Relaxed structures from a DFT study of Cl substituting for Ti at the coincidence interface of C54 TiSi2(001) with N-terminated TiN(111)

They can include metastable forms and reference structures, such as a clean host or a free molecule. Learned potentials proposed many of the starting structures, and made any amorphous part.

A periodic cell (ClN76Si80Ti96), relaxed in r2SCAN with the first 59 atoms held:
253
Lattice="11.873 4.1324 0 2.3153 12.3972 0 0.3063 0.0938 21.0042" pbc="T T T"
Ti 1.578 0.713 17.341
Ti 7.681 5.336 17.333
Ti 9.275 7.725 17.336
Ti 6.421 7.929 17.324
Ti 3.5 8.15 17.324
Ti 5.175 10.5 17.3
Ti 6.746 12.921 17.267
Ti 6.043 2.951 17.36
Ti 3.167 3.127 17.389
Ti 10.599 5.1 17.385
Ti 4.798 5.538 17.368
Ti 1.856 5.755 17.435
Ti 12.162 7.48 17.368
Ti 10.864 10.109 17.398
Ti 7.993 10.312 17.367
Ti 2.295 10.737 17.427
Ti 12.488 12.507 17.434
Ti 9.603 12.75 17.401
Ti 11.27 15.127 17.386
N 4.554 2.164 18.408
N 10.671 6.753 18.432
N 7.794 7.007 18.414
N 2.052 7.411 18.446
N 1.678 2.338 18.463
N 6.182 4.607 18.523
N 6.521 9.55 18.486
N 5.36 12.186 18.52
N 9.073 4.479 18.644
N 9.327 9.389 18.632
N 3.772 9.729 18.599
N 10.901 11.841 18.568
N 8.017 12.063 18.587
N 9.78 14.42 18.577
N 14.333 16.489 18.624
N 12.162 9.112 18.674
N 12.675 14.261 18.685
N 3.288 4.793 19.037
N 4.884 7.175 19.005
Ti 4.228 11.303 19.947
Si 6.691 12.444 19.869
Si 4.202 8.616 19.964
Ti 9.151 11.1 19.983
Si 9.044 5.598 20.117
Ti 6.818 7.095 20.14
Ti 11.35 15.359 20.13
Si 1.913 1.937 20.195
Ti 4.386 2.995 20.168
Si 6.701 4.378 20.225
Si 4.327 5.831 20.167
Ti 11.506 7.205 20.189
Si 9.211 8.439 20.199
Si 6.61 9.917 20.213
Si 9.079 14.273 20.209
Si 11.72 4.642 20.271
Ti 1.909 7.104 20.342
Si 11.635 9.757 20.302
Si 11.436 12.152 20.262
Si 13.279 13.705 20.264
Si 2.072 4.324 20.4
Ti 2.799 9.051 1.196
Si 7.563 11.797 1.223
Ti 5.242 13.227 1.174
Ti 9.984 4.928 1.281
Ti 5.234 4.977 1.293
Si 2.933 6.32 1.347
Si 5.203 7.696 1.311
Ti 7.591 9.043 1.253
Si 9.98 10.408 1.34
Si 5.216 10.552 1.273
Si 2.768 11.76 1.276
Ti 9.947 13.176 1.259
Si 12.354 14.663 1.326
Si 0.562 2.241 1.41
Si 5.276 2.201 1.371
Si 7.559 3.533 1.36
Si 2.893 3.564 1.381
Si 7.692 6.337 1.363
Si 9.944 7.628 1.383
Ti 12.403 9.068 1.445
Si 12.286 11.757 1.484
Si 2.927 2.187 3.43
Si 5.245 3.519 3.42
Si 2.855 7.678 3.437
Ti 5.257 9.092 3.407
Si 2.933 10.454 3.421
Si 7.665 10.462 3.366
Si 5.194 11.834 3.376
Ti 0.541 0.778 3.453
Si 9.963 3.54 3.471
Ti 2.892 4.948 3.462
Ti 7.625 4.925 3.509
Si 10.054 6.319 3.478
Si 5.293 6.363 3.478
Si 7.625 7.643 3.461
Si 12.335 7.646 3.529
Ti 10.034 9.037 3.492
Si 12.413 10.496 3.531
Si 10.005 11.766 3.472
Ti 7.601 13.181 3.462
Ti 12.365 13.228 3.471
Si 10.018 14.581 3.452
Si 4.144 4.17 5.534
Si 1.601 5.527 5.528
Si 11.166 5.454 5.548
Si 6.48 8.376 5.523
Si 1.853 8.547 5.515
Si 8.817 9.783 5.528
Ti 6.479 11.181 5.499
Si 3.991 1.51 5.589
Ti 6.437 2.801 5.61
Ti 1.705 2.878 5.608
Si 8.863 4.202 5.611
Si 4.063 9.731 5.591
Si 4.112 12.519 5.556
Si 8.879 12.504 5.587
Si 11.16 13.828 5.638
Ti 13.558 15.24 5.603
Si 6.347 5.534 5.662
Ti 8.868 6.946 5.677
Ti 4.032 7.001 5.67
Si 11.275 8.45 5.66
Ti 11.234 11.066 5.733
Si 3.189 5.106 7.487
Si 11.022 6.779 7.527
Si 1.74 7.224 7.484
Si 6.375 9.723 7.539
Si 8.483 8.535 7.592
Si 11.318 4.159 7.739
Ti 6.465 7.035 7.736
Ti 8.84 11.027 7.719
Ti 4.082 11.214 7.697
Si 2.443 1.472 7.752
Si 4.717 2.767 7.758
Si 6.745 4.174 7.758
Si 8.738 5.441 7.813
Si 11.134 12.568 7.784
Si 8.933 13.744 7.773
Ti 11.221 15.209 7.813
Si 4.353 8.539 7.87
Si 13.498 14.016 7.869
Si 1.402 3.707 7.976
Si 6.5 12.092 7.964
Si 11.49 10.164 8.306
Cl 4.699 5.789 8.982
Si 8.386 6.99 9.51
Si 9.637 9.318 9.538
Si 3.278 9.671 9.567
Ti 10.457 5.1 9.939
Ti 1.846 5.777 9.887
Si 7.443 10.856 9.855
Ti 12.586 12.554 9.906
Ti 6.106 3.03 10.045
Ti 3.104 3.147 9.993
Ti 12.016 7.601 10.043
Si 3.878 12.218 9.964
Ti 9.692 12.643 9.995
Si 6.202 7.967 10.184
Si 11.337 15.132 10.273
N 6.599 9.591 10.874
N 12.009 4.193 11.041
N 4.552 2.264 11.089
N 1.635 2.48 11.123
N 3.211 4.807 11.124
N 7.724 7.071 11.129
N 2.004 7.408 11.108
N 8.108 11.938 11.107
N 9.819 14.407 11.125
N 9.098 4.284 11.204
N 6.208 4.553 11.238
N 10.638 6.728 11.164
N 12.294 9.17 11.176
N 11.024 11.832 11.175
N 5.132 12.216 11.197
N 12.546 14.196 11.217
N 5.013 7.309 11.262
N 9.399 9.392 11.257
N 3.604 9.806 11.27
Ti 3.389 6.504 12.241
Ti 3.061 1.518 12.289
Ti 12.33 10.832 12.323
Ti 6.565 11.329 12.342
Ti 8.18 13.681 12.303
Ti 7.567 3.658 12.445
Ti 4.633 3.942 12.351
Ti 12.098 5.845 12.363
Ti 9.205 6.023 12.351
Ti 6.279 6.173 12.353
Ti 10.792 8.414 12.368
Ti 7.926 8.687 12.413
Ti 4.968 8.921 12.421
Ti 2.101 9.051 12.352
Ti 9.543 11.05 12.39
Ti 1.779 4.105 12.45
Ti 3.706 11.49 12.454
Ti 11.083 13.439 12.48
Ti 12.827 15.813 12.451
N 1.555 0.774 13.643
N 6.04 2.929 13.615
N 3.167 3.155 13.621
N 10.571 5.106 13.62
N 7.686 5.326 13.63
N 4.776 5.558 13.61
N 1.908 5.782 13.616
N 12.164 7.508 13.644
N 9.278 7.706 13.62
N 6.407 7.939 13.611
N 3.506 8.14 13.604
N 8.001 10.337 13.597
N 5.135 10.555 13.626
N 12.497 12.483 13.649
N 9.6 12.722 13.636
N 6.728 12.953 13.592
N 10.893 10.102 13.652
N 2.25 10.719 13.669
N 11.274 15.107 13.685
Ti 4.548 2.228 14.844
Ti 4.914 7.2 14.838
Ti 8.14 11.976 14.83
Ti 5.237 12.2 14.834
Ti 1.668 2.436 14.885
Ti 11.916 4.151 14.928
Ti 9.057 4.375 14.878
Ti 6.175 4.591 14.904
Ti 3.307 4.829 14.886
Ti 10.668 6.769 14.862
Ti 7.762 6.979 14.86
Ti 2.031 7.399 14.913
Ti 12.281 9.173 14.899
Ti 9.389 9.393 14.873
Ti 6.517 9.604 14.87
Ti 3.633 9.829 14.873
Ti 11.019 11.771 14.945
Ti 12.638 14.163 14.906
Ti 9.757 14.38 14.897
N 3.056 1.494 16.083
N 7.566 3.648 16.125
N 4.662 3.881 16.126
N 1.796 4.101 16.135
N 12.061 5.821 16.118
N 9.184 6.043 16.122
N 6.266 6.249 16.113
N 3.4 6.469 16.146
N 10.783 8.457 16.118
N 7.887 8.652 16.085
N 5.019 8.845 16.077
N 9.496 11.061 16.148
N 6.64 11.261 16.056
N 3.763 11.467 16.129
N 8.251 13.673 16.083
N 2.131 9.076 16.151
N 12.395 10.831 16.171
N 11.126 13.45 16.161
N 12.766 15.82 16.159

A periodic cell (N76Si80Ti97), relaxed in r2SCAN with the first 59 atoms held:
253
Lattice="11.873 4.1324 0 2.3153 12.3972 0 0.3063 0.0938 21.0042" pbc="T T T"
Ti 1.578 0.713 17.341
Ti 7.681 5.336 17.333
Ti 9.275 7.725 17.336
Ti 6.421 7.929 17.324
Ti 3.5 8.15 17.324
Ti 5.175 10.5 17.3
Ti 6.746 12.921 17.267
Ti 6.043 2.951 17.36
Ti 3.167 3.127 17.389
Ti 10.599 5.1 17.385
Ti 4.798 5.538 17.368
Ti 1.856 5.755 17.435
Ti 12.162 7.48 17.368
Ti 10.864 10.109 17.398
Ti 7.993 10.312 17.367
Ti 2.295 10.737 17.427
Ti 12.488 12.507 17.434
Ti 9.603 12.75 17.401
Ti 11.27 15.127 17.386
N 4.554 2.164 18.408
N 10.671 6.753 18.432
N 7.794 7.007 18.414
N 2.052 7.411 18.446
N 1.678 2.338 18.463
N 6.182 4.607 18.523
N 6.521 9.55 18.486
N 5.36 12.186 18.52
N 9.073 4.479 18.644
N 9.327 9.389 18.632
N 3.772 9.729 18.599
N 10.901 11.841 18.568
N 8.017 12.063 18.587
N 9.78 14.42 18.577
N 14.333 16.489 18.624
N 12.162 9.112 18.674
N 12.675 14.261 18.685
N 3.288 4.793 19.037
N 4.884 7.175 19.005
Ti 4.228 11.303 19.947
Si 6.691 12.444 19.869
Si 4.202 8.616 19.964
Ti 9.151 11.1 19.983
Si 9.044 5.598 20.117
Ti 6.818 7.095 20.14
Ti 11.35 15.359 20.13
Si 1.913 1.937 20.195
Ti 4.386 2.995 20.168
Si 6.701 4.378 20.225
Si 4.327 5.831 20.167
Ti 11.506 7.205 20.189
Si 9.211 8.439 20.199
Si 6.61 9.917 20.213
Si 9.079 14.273 20.209
Si 11.72 4.642 20.271
Ti 1.909 7.104 20.342
Si 11.635 9.757 20.302
Si 11.436 12.152 20.262
Si 13.279 13.705 20.264
Si 2.072 4.324 20.4
Ti 2.791 9.042 1.195
Ti 7.587 9.041 1.25
Si 7.556 11.795 1.222
Ti 5.238 13.223 1.178
Ti 9.977 4.923 1.285
Ti 5.228 4.962 1.301
Si 5.193 7.688 1.304
Si 5.209 10.545 1.275
Si 2.754 11.749 1.281
Ti 9.934 13.174 1.273
Si 12.344 14.645 1.345
Si 0.555 2.236 1.415
Si 5.275 2.223 1.399
Si 7.551 3.521 1.37
Si 2.883 3.559 1.396
Si 2.925 6.307 1.362
Si 7.688 6.336 1.362
Si 9.945 7.633 1.385
Si 9.978 10.412 1.35
Ti 12.395 9.066 1.46
Si 12.277 11.74 1.517
Si 2.812 7.674 3.438
Ti 5.231 9.08 3.408
Si 2.906 10.441 3.429
Si 7.647 10.463 3.362
Si 5.169 11.82 3.379
Ti 0.524 0.768 3.457
Si 2.926 2.17 3.455
Si 5.186 3.528 3.508
Si 9.939 3.535 3.483
Ti 2.874 4.932 3.504
Ti 7.615 4.924 3.508
Si 10.043 6.32 3.474
Si 5.295 6.352 3.452
Si 12.358 7.633 3.533
Si 7.618 7.65 3.456
Ti 10.031 9.037 3.505
Si 9.982 11.768 3.49
Ti 7.582 13.174 3.464
Ti 12.341 13.215 3.52
Si 9.973 14.587 3.495
Si 12.429 10.466 3.591
Si 11.122 5.421 5.546
Si 6.476 8.382 5.524
Si 8.777 9.788 5.516
Ti 6.439 11.149 5.498
Si 3.963 1.411 5.608
Ti 1.659 2.803 5.641
Si 8.828 4.206 5.625
Si 6.349 5.57 5.645
Ti 4.076 7.027 5.597
Si 11.278 8.44 5.647
Si 1.815 8.463 5.605
Si 4.017 9.696 5.593
Si 4.091 12.49 5.556
Si 8.825 12.525 5.606
Ti 13.523 15.212 5.61
Ti 6.389 2.851 5.698
Si 4.083 4.308 5.663
Si 1.717 5.531 5.673
Ti 8.849 6.958 5.653
Si 11.105 13.837 5.678
Ti 11.202 11.059 5.764
Si 11.09 6.808 7.484
Si 8.427 8.554 7.555
Si 6.322 9.725 7.572
Si 4.541 2.885 7.711
Si 11.249 4.149 7.718
Ti 6.444 7.027 7.742
Ti 8.782 11.037 7.723
Ti 4.018 11.167 7.672
Si 13.144 11.383 7.663
Si 8.708 5.459 7.79
Si 3.565 6.027 7.811
Si 10.998 12.546 7.831
Si 8.796 13.769 7.817
Ti 11.094 15.239 7.823
Si 2.287 1.443 7.921
Si 1.893 3.979 7.859
Si 6.557 4.424 7.904
Si 4.328 8.483 7.89
Si 6.422 12.126 7.904
Si 13.413 14.033 7.899
Si 11.392 9.629 8.029
Si 8.47 7.028 9.498
Si 9.602 9.325 9.522
Si 3.253 9.699 9.548
Ti 1.868 5.794 9.844
Si 7.416 10.856 9.847
Ti 10.479 5.127 9.919
Ti 12.089 7.607 9.918
Si 3.892 12.27 9.929
Ti 6.068 2.93 10.002
Ti 3.149 3.062 9.959
Ti 4.915 5.56 9.97
Ti 12.522 12.612 9.972
Ti 9.651 12.664 10
Si 6.275 7.941 10.132
Si 11.303 15.168 10.267
N 6.598 9.567 10.849
N 12.018 4.207 11.017
N 3.317 4.849 11.008
N 4.561 2.218 11.111
N 1.652 2.488 11.133
N 10.692 6.766 11.114
N 7.746 7.093 11.111
N 1.979 7.434 11.102
N 12.312 9.168 11.134
N 8.094 11.923 11.109
N 9.818 14.408 11.148
N 9.101 4.31 11.192
N 6.195 4.589 11.152
N 5.012 7.226 11.152
N 9.425 9.395 11.244
N 3.599 9.783 11.244
N 11.017 11.829 11.159
N 5.136 12.209 11.175
N 12.536 14.227 11.206
Ti 3.061 1.508 12.298
Ti 12.119 5.861 12.334
Ti 9.23 6.044 12.325
Ti 3.359 6.524 12.264
Ti 10.832 8.415 12.326
Ti 12.332 10.823 12.31
Ti 6.558 11.322 12.335
Ti 8.188 13.665 12.32
Ti 7.516 3.693 12.396
Ti 4.648 3.922 12.386
Ti 1.862 4.146 12.355
Ti 6.327 6.201 12.404
Ti 7.944 8.694 12.405
Ti 4.971 8.881 12.381
Ti 2.097 9.056 12.361
Ti 9.552 11.056 12.382
Ti 3.708 11.478 12.423
Ti 12.818 15.817 12.445
Ti 11.085 13.441 12.483
N 1.558 0.77 13.627
N 6.045 2.935 13.614
N 3.167 3.158 13.624
N 10.581 5.121 13.598
N 7.707 5.322 13.63
N 4.78 5.557 13.613
N 1.908 5.786 13.614
N 12.194 7.52 13.611
N 9.298 7.714 13.602
N 6.406 7.934 13.59
N 3.507 8.142 13.601
N 10.9 10.101 13.642
N 8.004 10.336 13.592
N 5.128 10.534 13.598
N 12.495 12.488 13.646
N 9.601 12.723 13.64
N 6.728 12.944 13.593
N 2.25 10.729 13.659
N 11.267 15.122 13.668
Ti 4.551 2.229 14.842
Ti 7.767 6.986 14.847
Ti 4.915 7.198 14.837
Ti 8.139 11.967 14.83
Ti 5.235 12.194 14.829
Ti 1.668 2.441 14.874
Ti 11.92 4.162 14.909
Ti 9.065 4.388 14.87
Ti 6.176 4.593 14.913
Ti 3.303 4.829 14.892
Ti 10.662 6.771 14.863
Ti 2.027 7.406 14.913
Ti 12.284 9.171 14.886
Ti 9.4 9.39 14.862
Ti 6.511 9.59 14.852
Ti 3.629 9.828 14.861
Ti 11.017 11.778 14.937
Ti 12.651 14.166 14.914
Ti 9.764 14.389 14.888
N 3.056 1.491 16.076
N 7.572 3.65 16.123
N 4.664 3.881 16.125
N 1.797 4.102 16.133
N 12.063 5.824 16.11
N 9.184 6.049 16.118
N 6.27 6.254 16.112
N 3.401 6.47 16.145
N 10.787 8.459 16.112
N 7.889 8.655 16.081
N 5.018 8.847 16.073
N 9.498 11.06 16.146
N 6.638 11.254 16.05
N 3.762 11.465 16.123
N 8.254 13.672 16.079
N 2.134 9.078 16.151
N 12.395 10.83 16.167
N 11.128 13.453 16.158
N 12.766 15.825 16.153

A slab (ClN76Si80Ti96), relaxed in r2SCAN with the first 59 atoms held:
253
Lattice="11.873 4.1324 0 2.3153 12.3972 0 0 0 33.91" pbc="T T F"
Ti 6.746 12.921 12.448
Ti 1.578 0.713 12.522
Ti 6.043 2.951 12.542
Ti 7.681 5.336 12.515
Ti 4.798 5.538 12.549
Ti 12.162 7.48 12.549
Ti 9.275 7.725 12.517
Ti 6.421 7.929 12.505
Ti 3.5 8.15 12.505
Ti 7.993 10.312 12.549
Ti 5.175 10.5 12.481
Ti 3.167 3.127 12.57
Ti 10.599 5.1 12.567
Ti 1.856 5.755 12.616
Ti 10.864 10.109 12.579
Ti 2.295 10.737 12.608
Ti 12.488 12.507 12.615
Ti 9.603 12.75 12.583
Ti 11.27 15.127 12.567
N 4.554 2.164 13.589
N 1.678 2.338 13.645
N 10.671 6.753 13.614
N 7.794 7.007 13.595
N 2.052 7.411 13.627
N 6.182 4.607 13.705
N 6.521 9.55 13.667
N 10.901 11.841 13.749
N 5.36 12.186 13.702
N 9.073 4.479 13.825
N 9.327 9.389 13.814
N 3.772 9.729 13.78
N 8.017 12.063 13.768
N 2.46 12.357 13.805
N 9.78 14.42 13.758
N 12.162 9.112 13.855
N 12.675 14.261 13.866
N 3.288 4.793 14.218
N 4.884 7.175 14.187
Si 6.691 12.444 15.05
Si 4.202 8.616 15.145
Ti 4.228 11.303 15.128
Ti 9.151 11.1 15.164
Ti 4.386 2.995 15.349
Si 9.044 5.598 15.298
Si 4.327 5.831 15.348
Ti 6.818 7.095 15.321
Ti 11.35 15.359 15.311
Si 1.913 1.937 15.376
Si 6.701 4.378 15.406
Ti 11.506 7.205 15.37
Si 9.211 8.439 15.38
Si 6.61 9.917 15.395
Si 11.436 12.152 15.444
Si 13.279 13.705 15.445
Si 9.079 14.273 15.39
Si 11.72 4.642 15.452
Ti 1.909 7.104 15.523
Si 11.635 9.757 15.483
Si 2.072 4.324 15.581
N 0.057 0.026 6.519
N 4.558 2.206 6.512
N 1.672 2.425 6.52
N 9.057 4.37 6.523
N 6.173 4.59 6.523
N 3.288 4.813 6.53
N 10.67 6.77 6.522
N 7.788 6.981 6.512
N 4.9 7.196 6.518
N 2.019 7.417 6.543
N 12.283 9.168 6.538
N 9.408 9.379 6.518
N 6.522 9.592 6.504
N 3.632 9.807 6.517
N 11.026 11.769 6.539
N 8.145 11.99 6.509
N 5.254 12.208 6.5
N 12.634 14.158 6.536
N 9.763 14.379 6.526
Ti 3.053 1.476 7.331
Ti 12.047 5.822 7.349
Ti 9.166 6.039 7.343
Ti 6.284 6.261 7.342
Ti 7.902 8.651 7.332
Ti 5.017 8.867 7.333
Ti 9.516 11.044 7.347
Ti 6.636 11.263 7.318
Ti 3.754 11.476 7.332
Ti 8.251 13.658 7.337
Ti 7.55 3.651 7.351
Ti 4.666 3.869 7.351
Ti 1.787 4.086 7.361
Ti 3.4 6.478 7.363
Ti 10.783 8.431 7.354
Ti 2.137 9.083 7.37
Ti 12.395 10.826 7.383
Ti 11.133 13.433 7.368
Ti 12.748 15.825 7.355
N 1.559 0.751 8.874
N 6.064 2.924 8.875
N 3.172 3.152 8.881
N 10.56 5.099 8.886
N 7.687 5.311 8.88
N 4.786 5.532 8.894
N 1.904 5.752 8.906
N 12.167 7.501 8.886
N 9.288 7.712 8.881
N 6.401 7.917 8.867
N 3.519 8.138 8.886
N 10.9 10.106 8.91
N 8.028 10.32 8.868
N 5.136 10.539 8.857
N 2.256 10.748 8.89
N 12.513 12.495 8.912
N 9.646 12.714 8.891
N 6.759 12.938 8.865
N 11.266 15.103 8.901
Ti 4.561 2.233 10.019
Ti 1.671 2.424 10.042
Ti 9.066 4.371 10.035
Ti 10.676 6.762 10.037
Ti 7.778 6.968 10.024
Ti 4.897 7.191 10.023
Ti 9.405 9.376 10.03
Ti 6.518 9.588 10.017
Ti 3.638 9.8 10.036
Ti 8.146 11.988 10.008
Ti 5.249 12.2 9.986
Ti 9.764 14.391 10.037
Ti 6.175 4.595 10.07
Ti 3.294 4.816 10.069
Ti 2.022 7.401 10.096
Ti 12.288 9.165 10.065
Ti 11.026 11.773 10.091
Ti 2.378 12.409 10.059
Ti 12.65 14.152 10.069
N 6.644 11.252 11.228
N 3.058 1.486 11.259
N 7.57 3.651 11.299
N 4.665 3.881 11.309
N 1.793 4.089 11.32
N 12.067 5.813 11.29
N 9.186 6.041 11.294
N 6.272 6.252 11.291
N 3.397 6.466 11.327
N 10.784 8.45 11.298
N 7.893 8.651 11.267
N 5.026 8.847 11.255
N 2.135 9.081 11.328
N 9.499 11.059 11.322
N 3.772 11.46 11.295
N 11.129 13.45 11.332
N 8.259 13.67 11.263
N 12.772 15.82 11.328
N 12.389 10.828 11.353
Ti 3.099 9.142 17.402
Ti 7.897 9.151 17.435
Si 7.866 11.891 17.388
Ti 5.551 13.334 17.372
Ti 10.246 13.296 17.444
Ti 10.286 5.033 17.468
Ti 5.533 5.093 17.499
Si 5.499 7.812 17.517
Si 10.282 10.521 17.498
Si 5.506 10.633 17.461
Si 3.057 11.849 17.461
Si 12.657 14.77 17.532
Si 0.851 2.338 17.587
Si 5.579 2.357 17.576
Si 3.198 3.666 17.579
Si 7.857 3.652 17.55
Si 3.24 6.435 17.55
Si 7.983 6.459 17.568
Si 10.255 7.729 17.567
Ti 12.717 9.172 17.657
Si 12.587 11.845 17.707
Si 5.487 11.93 19.542
Ti 0.784 0.876 19.627
Ti 5.529 9.219 19.648
Ti 10.323 9.174 19.635
Si 3.191 10.559 19.632
Si 7.948 10.559 19.552
Si 10.291 11.887 19.602
Ti 7.849 13.282 19.602
Si 3.188 2.279 19.653
Si 0.836 3.56 19.718
Si 5.447 3.666 19.69
Si 10.201 3.672 19.688
Ti 7.874 5.048 19.705
Ti 3.196 5.051 19.67
Si 10.318 6.433 19.667
Si 5.511 6.51 19.705
Si 3.149 7.78 19.694
Si 7.86 7.776 19.657
Ti 12.635 13.349 19.692
Si 10.253 14.702 19.658
Si 12.779 10.576 19.779
Si 4.356 12.537 21.626
Si 4.389 1.744 21.712
Si 11.354 5.511 21.738
Si 11.608 8.629 21.676
Si 9.115 9.841 21.743
Ti 6.78 11.283 21.665
Si 9.104 12.566 21.693
Ti 6.722 3.035 21.821
Si 6.648 5.857 21.815
Ti 9.117 7.097 21.848
Si 6.774 8.585 21.81
Si 2.113 8.681 21.756
Si 4.33 9.942 21.849
Ti 11.493 11.284 21.836
Si 11.368 14.011 21.849
Ti 13.774 15.346 21.821
Si 9.077 4.388 21.872
Si 2.132 5.368 21.909
Ti 1.972 2.803 21.985
Si 4.366 4.332 21.962
Ti 4.297 7.174 22.064
Si 1.847 7.117 23.516
Si 11.254 7.143 23.5
Si 8.958 13.755 23.704
Si 6.812 4.672 23.818
Si 11.627 9.857 23.814
Si 6.96 9.996 23.857
Ti 9.278 11.181 23.891
Ti 4.827 11.832 23.928
Si 3.627 2.096 24.023
Si 11.255 4.131 24.028
Ti 6.831 7.286 24.027
Si 9.076 8.625 23.986
Si 11.337 12.783 24.018
Si 9.142 5.629 24.084
Si 4.816 9.065 24.055
Ti 11.16 15.364 24.088
Si 13.477 14.037 24.171
Ti 2.962 4.617 24.327
Si 1.391 2.445 24.799
Si 7.137 12.726 25.191
Ti 5.646 3.031 25.314
Si 5.133 5.54 25.389
Ti 3.433 7.485 25.436
Ti 11.217 8.478 25.73
Si 3.436 10.113 25.708
Si 1.425 6.003 25.917
Si 3.16 12.641 25.871
Ti 9.557 12.952 25.981
Ti 7.638 5.324 26.105
Si 8.483 7.834 26.149
Si 11.185 11.089 26.298
Si 10.127 6.175 26.435
Si 9.056 10.192 26.407
Si 7.863 2.931 26.58
Ti 12.688 15.981 26.611
Cl 13.071 15.12 28.625
